DFT results

SiH3SiH2 adsorbed on Si-terminated NbSi2(10-12) precovered with 13.7 Si per nm² (1.53 nm² cell) was studied in RPBE//rev-vdW-DF2 (remark: the same calculation in rev-vdW-DF2 missed its lab check on clean surfaces; an adsorbed state may be short-lived; the layer has a lower arrangement that the search missed; the clean surface was searched harder than the layer), where its weakening of adsorption relative to the clean surface (positive if weaker) equals 0.29 eV.